DFT results

We ran r2SCAN meta-GGA on a freestanding 5.07-nm-thick (111)-oriented thin film of aluminium (space group Fm-3m, no. 225) (22-layer slab at 300 K, current in the [10-1] direction, from site projections within atomic spheres) and found that its share of the ballistic conductance carried by surface states (over 75% of their weight within 5 Å of the surface) is 0.0 %.

We ran HSE06 hybrid DFT on In substituting for Mg in rocksalt magnesium monoxide (net charge +1 e) and found that its distance from In to O (the 6 nearest O) is 2.14 Å and its stretching force constant between In and O (the 6 nearest O) is 6.5 eV/Å².

We ran LC-ωPBE-D3(BJ)/SMD//B3LYP-D4 on aqueous-phase Si–C bond cleavage by H2O in a SiF3-CH3 cluster model of low-k organosilicate glass (no further explicit waters, etchant at 1 mol/L, direct path with no adduct) (remark: this method missed its lab check; the change with temperature is unreliable) and found that its log10 of the Eyring rate per bond in s⁻¹ (80 °C, in pure water) is -16.4 and its log10 of the Eyring rate per bond in s⁻¹ (160 °C, in pure water) is -11.9.

We ran ωB97M-V//ωB97X-D3(BJ) on O atom elimination from CrOBr3 upon gas-phase electron capture to leave the CrBr3⁻ anion (remark: not checked against measurements; unsure, as CCSD(T) disagrees) and found that its thermochemical threshold energy at 0 K is -0.44 eV.

When interstitial N in zinc-blende CdS (space group F-43m) is calculated with r²SCAN with HSE06 band edges (remark: a lower state may be missing), the zero phonon line (hole capture at charge 0) is 1.45 eV, the relaxation energy (hole capture at charge 0) is 0.61 eV, the mean phonon energy (hole capture at charge 0) is 56 meV, the classical barrier to nonradiative capture (hole capture at charge 0) is 0.29 eV and the emission width at 300 K (hole capture at charge 0) is 0.49 eV.

We ran GGA-PBEsol on monoclinic (P21/c) HfO2 with Sc on 6.25% of the cation sites and Nb on 6.25% of the cation sites (stress-free, one quasi-random Hf28Sc2Nb2O64 cell) and found that its mean static permittivity (at fixed strain) is 19.2, its lowest principal static permittivity (at fixed strain) is 15.5, its middle principal static permittivity (at fixed strain) is 20.0 and its highest principal static permittivity (at fixed strain) is 22.1.

We ran PBEsol ΔSCF on r²SCAN+rVV10 geometries on a C atom (bonded to 3 H and C) of intact adsorbed Si(nPr)Cl3 on hydroxylated monoclinic HfO2(-111) surface (2.3 terminal OH/nm², 2.3 bridging OH/nm²) (adsorption density 0.76 nm⁻²) (remark: not checked against measurements; at best metastable, as a reacted form is lower) and found that its core-level C 1s binding-energy shift (relative to C bonded to 3 H and C in gaseous Si(nPr)Cl3) is -0.89 eV.

We ran GGA-PBEsol on polar orthorhombic (Pca21) ZrO2 with uncompensated vacancies on 3.12% of the O sites ((111) film at -2% biaxial strain, Zr32O62 cell, single domain, axis 1 the long one and 3 along the polarization as counted from fluorite) (remark: not checked against measurements) and found that its elastic constant C11 is 401 GPa, its elastic constant C22 is 368 GPa, its elastic constant C33 is 309 GPa, its elastic constant C23 is 121 GPa, its elastic constant C13 is 128 GPa and its elastic constant C12 is 177 GPa.

We ran PBE0-D3(BJ)//ωB97X-D3(BJ) on the gas-phase dissociative ionization e⁻ + GeMe(NH2) → GeMe⁺ + NH2 + 2 e⁻ (remark: not checked against measurements) and found that its thermochemical threshold energy at 0 K is 10.70 eV.

When CH2CH* dissociation to CH2* + CH* on Al3Ti(110)-Al is calculated with optB88-vdW//rev-vdW-DF2 (remark: not checked against measurements), the reaction energy (each species adsorbed separately) is -0.18 eV.

We ran HSE06 hybrid DFT on Ti substituting for Ga in ordered Ga0.125Al0.875N (space group Cm, no. 8) (alloy with an ordered atomic arrangement) (remark: this method missed its lab check on levels) and found that its zero phonon line (hole capture at charge 0) is 3.52 eV, its relaxation energy (hole capture at charge 0) is 0.84 eV, its mean phonon energy (hole capture at charge 0) is 88 meV, its lower bound on the Huang Rhys factor (hole capture at charge 0) is 9.6, its classical barrier to nonradiative capture (hole capture at charge 0) is 2.15 eV and its emission peak if radiative (hole capture at charge 0) is 2.68 eV.

We ran HSE06 on r²SCAN geometries on an O atom (neighbours Ga at 1.82 Å (which has 4 O), Zn at 1.89 Å (4 O), Zn at 1.92 Å (4 O); 3.0 Å from the defect) at an O vacancy (charge +1; the missing O was bonded to 1 Ga and 2 Zn; nearest metals Zn at 1.8 Å, Ga at 1.8 Å, Ga at 2.8 Å, Zn at 2.9 Å and Zn at 3.4 Å) in amorphous indium gallium zinc oxide with an atomic ratio of In:Ga:Zn = 1:3:6 (remark: not checked against measurements; a learned potential made the glass; it may ionize in a larger cell; this form is never the stable one in HSE06) and found that its isotropic ¹⁷O hyperfine coupling is -27.4 MHz, its principal ¹⁷O hyperfine value (smallest in size) is -19.8 MHz, its principal ¹⁷O hyperfine value (middle in size) is -19.9 MHz and its principal ¹⁷O hyperfine value (largest in size) is -42.4 MHz.

We ran r2SCAN meta-GGA on the double Shockley stacking fault (6,2) on (0001) in SiC (space group P63mc) (4H polytype, Zhdanov numbers counted towards the Si face, under 3% tensile strain along the plane's normal, counting the work against that constant stress, repeated every 52 Å) (remark: not checked against measurements) and found that its computed band gap without the fault is 2.407 eV.

We ran GGA-PBEsol on antipolar orthorhombic (Pbca) ZrO2 with Si on 12.5% of the cation sites, with the dopants clustered on neighbouring sites (stress-free, Zr28Si4O64 cell) (remark: not checked against measurements; the monoclinic phase is strongly distorted) and found that its energy relative to the monoclinic phase is 88.4 meV per formula unit.

We ran GGA-PBEsol on a supported Ni_6 cluster on a single layer of WS2 (best structure from the search, no reaction with the substrate) (remark: the same calculation in r2SCAN+rVV10 missed its lab check) and found that its binding energy per atom against isolated adatoms (positive if bound) is 0.16 eV, its energy to detach one atom as an isolated adatom is 0.17 eV, its energy per atom relative to the bulk metal is 1.49 eV, its binding energy per atom against free atoms (positive if bound) is 3.97 eV, its energy to split into adsorbed clusters of 4 and 2 atoms is 0.34 eV and its energy to split into adsorbed clusters of 3 and 3 atoms is 0.27 eV.

When Mg and Zr co-doped wurtzite GaN (25% and 25% of cation sites, respectively) (zero stress, one Ga24Mg12Zr12N48 special quasirandom structure (SQS), single-domain) is calculated with GGA-PBEsol (remark: not checked against measurements), the piezoelectric constant e33 is 2.78 C/m², the piezoelectric constant e31 is -0.52 C/m², the piezoelectric constant e15 is -0.27 C/m² and the piezoelectric constant e31,f of a clamped film is -2.49 C/m².

When the second transition state in the aqueous cleavage of the Si-Si bond of Si(SiH3)2(OH)-SiH3 (a cluster model of silicon) by OH⁻ with N(CH3)4⁺ (3 further explicit waters, etchant at 1 mol/L, its parts already together, associative path; at this point: Si-Si breaks) is calculated with ωB97M-V/SMD//B3LYP-D4, the Si-Si Wiberg bond order (bond to the leaving group) is 0.07, the intrinsic atomic orbital charge on the central Si is 1.05 e and the intrinsic atomic orbital charge on the leaving Si is -0.29 e.

When Cu2 cluster adsorbed on clean TiN(100) (prior to any reaction with the substrate) is calculated with GGA-PBEsol (remark: the same calculation in r2SCAN+rVV10 missed its lab check), the energy of the heaped or upright form less the flat-lying form is 0.47 eV.

When interstitial N next to interstitial O in diamond cubic Si (space group Fd-3m) (charge 0, spin 1/2, about Cs symmetry, nucleus: N with 3 Si at 1.72 to 1.75 Å, part of the defect, 1.72 Å from the atom with the most spin) is calculated with HSE06 hybrid DFT (remark: this charge is never the stable one), the isotropic ¹⁴N hyperfine coupling a is 7.13 MHz, the axial ¹⁴N hyperfine coupling b (A∥ = a + 2b) is 0.86 MHz, the quadrupole coupling eQVzz/h of ¹⁴N is -2.20 MHz, the field-gradient asymmetry η is 0.48, the net spin on the atom (in its Voronoi cell) is 0.019 electrons and the net s spin on the atom (in its PAW sphere) is 0.002 electrons.

We ran GGA-PBEsol on Ni at the coincidence interface of Mo(001) with TiN(001) (one solute atom per 0.79 nm², matched at 8:9 surface cells, rotated by 45°, TiN strained by -0.7% and -0.7%) (remark: not checked against measurements; an idealized interface, with no sites tried inside the TiN) and found that its segregation energy from a substitutional site in bulk Mo (negative if bound) (most stable site) is -2.54 eV.

We ran ωB97M(2)//PBE0-D3(BJ) on the gas-phase reaction CoCl2 → CoCl + Cl and found that its bond dissociation enthalpy at 298 K is 404.0 kJ/mol.

When Ca and Hf co-doped wurtzite GaN (12.5% and 12.5% of cation sites, respectively) (zero stress, one Ga36Ca6Hf6N48 special quasirandom structure (SQS)) is calculated with GGA-PBEsol (remark: not checked against measurements), the static permittivity perpendicular to c (at fixed strain) is 11.35 and the static permittivity along c (at fixed strain) is 13.40.

We ran r2SCAN meta-GGA on calcium difluoride (space group Fm-3m, no. 225) (fluorite structure, uniaxial tension along [100], all other stress components relaxed) and found that its true tensile stress (at 1% tensile strain) is 1.49 GPa, its true tensile stress (at 2.5% tensile strain) is 3.67 GPa, its true tensile stress (at 5% tensile strain) is 7.18 GPa, its true tensile stress (at 7.5% tensile strain) is 10.6 GPa and its true tensile stress (at 10% tensile strain) is 13.8 GPa.

When the reaction Ta(N(CH3)2)(NH3)* → Ta(N(CH3)2)(NH2)* + H* on N-terminated ε-TaN(10-11) is calculated with r²SCAN+rVV10//rev-vdW-DF2 (remark: the same calculation in rev-vdW-DF2 missed its lab check), the activation barrier from the adsorbed reactant is 0.85 eV.

We ran ωB97X-D3(BJ) on the transition state of the gas-phase reaction HfCpCl3 + HOSiH2OSiH2OH → Hf(OSiH2OSiH2OH)CpCl2 + HCl (singlet path; second reactant: a molecular model of a pair of neighbouring silanols; surface modeled: silica) (remark: another of the model's groups binds in the highest saddle, which may lie too low) and found that its H-Cl distance (forming bond) is 1.35 Å and its H-Cl Mayer bond order (forming bond) is 0.80.

When P on Al's site in alpha-Al2O3 (space group R-3c) (charge +1, spin 1/2, about C3 symmetry, nucleus: Al with 6 O at 1.82 to 2.11 Å, 3.42 Å from the atom with the most spin, mean of 3 alike) is calculated with HSE06 hybrid DFT (remark: this charge is never the stable one), the quadrupole coupling eQVzz/h of ²⁷Al is 4.80 MHz, the field-gradient asymmetry η is 0.25, the net spin on the atom (in its Voronoi cell) is 0.003 electrons, the net s spin on the atom (in its PAW sphere) is 0.001 electrons, the net p spin on the atom (in its PAW sphere) is 0.001 electrons and the net d spin on the atom (in its PAW sphere) is 0.001 electrons.

We ran transition-state theory on rev-vdW-DF2//r²SCAN+rVV10 on the reaction GeH2* → Ge* + H2(g) (elimination from an adsorbed fragment; the group's H leaves with one of its own H atoms) bridging the two atoms of one dimer (Ge and Ge) on otherwise adsorbate-free Ge(001)-(2×1) (periodic surface cell, 2.56 nm²) (remark: not checked against measurements; the surface rearranged as it relaxed) and found that its log10 of the rate constant of crossing the barrier in s⁻¹ (300 °C) is 5.7, its log10 of the rate constant of crossing the barrier in s⁻¹ (400 °C) is 6.8 and its log10 of the rate constant of crossing the barrier in s⁻¹ (500 °C) is 7.6.

We ran GGA-PBEsol on tetragonal (P42/nmc) ZrO2 with Al on 6.25% of the cation sites and Ta on 6.25% of the cation sites (clamped to the polar phase's (001) plane at -2% biaxial strain, in its own lowest orientation, one quasi-random Zr28Al2Ta2O64 cell) (remark: not checked against measurements; the tetragonal cell is distorted, and is tetragonal only on average) and found that its mean optical permittivity is 5.49.

When the gas-phase dissociative electron attachment e⁻ + InMe2I → InMeI + CH3⁻ is calculated with B2GP-PLYP-D3(BJ)//ωB97X-D3(BJ) (remark: not checked against measurements), the thermochemical threshold energy at 0 K is 2.59 eV.

When the bimolecular gas-phase exchange Ga(CH3)3 + AlH(CH3)2 → GaH(CH3)2 + Al(CH3)3 is calculated with r²SCAN-D4//ωB97X-D3(BJ) (remark: not checked against measurements), the reaction enthalpy at 298 K is -13.3 kJ/mol.

We ran a collision-limit estimate on ωB97M(2)//PBE0-D3(BJ) on the gas-phase reaction VCl3(NHMe) → VCl3 + NHMe (remark: not checked against measurements) and found that its log10 of an upper bound on the high-pressure rate constant in s⁻¹ (200 °C) is -14.6, its log10 of an upper bound on the high-pressure rate constant in s⁻¹ (300 °C) is -8.8 and its log10 of an upper bound on the high-pressure rate constant in s⁻¹ (400 °C) is -4.7.

We ran transition-state theory on r²SCAN+rVV10 on the reaction [C2F3O2]* + Ru(tmm)(CO)3 → [C2F3O2]Ru(tmm)(CO)2* + CO (Ru(tmm)(CO)3 = tricarbonyl(trimethylenemethane)ruthenium) at a full inhibitor layer of CF3COOH (bound by CF3COOH → C2O2F3* + ½ H2; 6.3 per nm²) on bare Ru(0001) (1.57 nm² cell, gas at 10 Pa) (remark: not checked against measurements; a higher saddle may lie on the way; a spectator ligand has slipped on or left its metal; with estimated vibrations) and found that its Arrhenius activation energy of the reaction from the adsorbed state (250 °C) is 3.00 eV, its log10 of the prefactor of the reaction from the adsorbed state in s⁻¹ (250 °C) is 12.5, its log10 of the rate constant of the reaction from the adsorbed state in s⁻¹ (250 °C) is -16.5, its log10 of the reverse rate constant in s⁻¹ (250 °C) is 7.9 and its log10 of the reaction probability per collision (250 °C) is -31.6.